Simulation summary

Crystal  Space group  Case  Functional  Remark  Result
V2ZrHf3N6  P-6m2  constrained to the Hf3ZrNb2N6 lattice  HSE06  -  DOS within ~0.4 eV of E_F 0.373 states/eV per atom
In3AgLa  I4mm  -  r²SCAN+rVV10  -  DOS within ~0.2 eV of E_F 0.253 states/eV per atom; free-carrier plasma energy averaged over all directions 3.610 eV; in-plane Drude plasma frequency 4.194 eV; intraband plasma frequency ω_p (E ∥ c) 1.975 eV; directionally averaged resistivity–mean free path product 31.08 10⁻¹⁶ Ω m²; basal-plane ρλ 24.05 10⁻¹⁶ Ω m²
K2TeBr4I2  I4/m  +1.5% biaxial strain parallel to (001)  PBEsol  -  strain-induced change in total energy 0.601 meV/atom; average in-plane stress (tensile positive) 0.170 GPa
ScSe  P63/mmc  -  r²SCAN+rVV10  doubtful: it includes the strain energy of another functional's geometry  formation energy per atom -1.84 eV atom⁻¹
ordered Mo0.25W0.75O3  Cm  -  PBEsol  -  formation energy per atom -2.15 eV atom⁻¹
Hg3Se2Te  Imm2  -  r2SCAN  -  formation energy per atom -0.23 eV atom⁻¹
LaFe2Si  C2/m  -  r2SCAN  -  atomic volume 18.8 Å^3/atom
TaNbCu3Al3  P4mm  +3% biaxial strain in the (001) plane, other dimensions held  mBEEF  -  DOS within ~0.2 eV of E_F 0.530 states/eV per atom
Ta2MoVC4  Pmm2  -  PBEsol  -  bulk resistivity at room temperature 73.4 micro-ohm cm
PtRu3Lu2  R-3m  -  PBEsol+DMFT  -  largest long-lived d-shell local moment in the paramagnetic state 0.151 Bohr magnetons; maximum equal-time d-shell moment 1.555 Bohr magnetons; quasiparticle mass renormalization 1.199
BiNa2CsBr6  R3  +1.2% biaxial strain parallel to (0001)  r2SCAN  -  ε(0) 8.5
Zn2SrF6  C2/m  -  PBEsol  -  conduction-band effective mass 0.55 m_0